Simulation summary

Formula, Case, Functional, Remark, Result
amorphous SiO2 of low density, "one Xe atom, at one cell's bottleneck, in a ring of 10 Si and 10 O atoms, centred 2.88 Å from the nearest atom of the undisturbed glass, closest contact Xe to O 3.08 Å", r2SCAN on r2SCAN+rVV10 geometries, "not checked against measurements; the glass is a bond-switching model; the top is approximate, as no saddle converged", "E_TS − E_gas for permeation (TS: highest point of the easiest path through the glass, gas: free-gas reference state) 0.53 eV; diffusion activation energy E_D (maximum along the most favourable pathway through the glass, measured from the most stable site) 0.64 eV"
BPSG dielectric containing three boron and two phosphorus atoms per 14 silicon atoms (represented by Si₂₈B₆P₄O₇₅), "one NO molecule, at one cell's bottleneck, in a ring of 7 Si, 1 B, 3 P and 11 O atoms, centred 2.27 Å from the nearest atom of the undisturbed glass, closest contact O to O 2.57 Å", r2SCAN+rVV10, not checked against measurements; the glass is a bond-switching model; the search can miss sites where the gas takes an electron or reacts, "E_TS − E_gas for permeation (TS: highest point of the easiest path through the glass, gas: free-gas reference state) 0.25 eV; diffusion activation energy E_D (maximum along the most favourable pathway through the glass, measured from the most stable site) 0.62 eV; ΔE_ZPE for the barrier to permeation 0.04 eV"
low-k organosilicate glass (SiCOH) with a 2:3 CH3:Si ratio (Si₂₇C₁₈O₄₅H₅₄ supercell), "one CH4 molecule, at the migration bottleneck of one glass model, centred 1.77 Å from the nearest atom before gas insertion, tightest contact 2.15 Å from guest H to host H", r2SCAN+rVV10, "not checked against measurements; the glass is a bond-switching model; the gas only turns or shifts at the saddle; one of the path's saddles is unconfirmed, so the barrier may be too low; a lower path may be missing; the top is approximate, as no saddle converged", "E_TS − E_gas for permeation (TS: highest point of the easiest path through the glass, gas: free-gas reference state) 0.13 eV; diffusion activation energy E_D (maximum along the most favourable pathway through the glass, measured from the most stable site) 0.40 eV; ΔE_ZPE for the barrier to permeation 0.07 eV"
fluorine-doped silicate glass (SiOF) with 7 at% F (Si₃₆F₈O₆₈ supercell), one HCl molecule, rev-vdW-DF2 on r2SCAN+rVV10 geometries, not checked against measurements; the glass is a bond-switching model, "activation energy for permeation, from the gas phase to the top of the easiest path through the glass (median of 5 cells) 0.69 eV; median diffusion activation energy E_D (5 cells, maximum along the most favourable pathway through the glass, measured from the most stable site) 1.06 eV"